First-principles data

Within r2SCAN+rVV10, single W atom on freestanding 1H-MoS2 monolayer with two adjacent S vacancies in the top S layer (adsorption from the upper side, relaxed) (remark: this method missed its lab check) is found to have an out-of-plane position relative to the sheet centre plane of 1.75 Å. single Ga atom on unsupported 1H-phase MoS2 monolayer with a Mo vacancy and three of the S atoms bonded to it also missing, cut from the upper face (at its energetically most favourable site) was studied in r2SCAN+rVV10, where its out-of-plane position relative to the sheet centre plane equals 0.00 Å, its Bader partial charge of gallium equals 0.73 e, its Ga magnetic moment (Hirshfeld) equals 0.04 μ_B, its total magnetisation equals 1 μ_B, its shortest Ga–S distance d_min equals 2.30 Å and its shortest Ga–Mo distance d_min equals 2.65 Å. Within r2SCAN+rVV10, one Bi atom on free-standing monolayer 1T-PtSe2 with one Pt vacancy (where it lands from above) (remark: this method missed its lab check) is found to have an out-of-plane position relative to the sheet centre plane of 2.64 Å. Mn/h-BN free-standing monolayer with a pentagon-heptagon grain boundary, tilt angle 21.8°, homoelemental N-N bonds (one Mn atom) (adsorption from the upper side, relaxed) was studied in r2SCAN+rVV10 (remark: this method missed its lab check), where its out-of-plane position relative to the sheet centre plane equals 3.09 Å.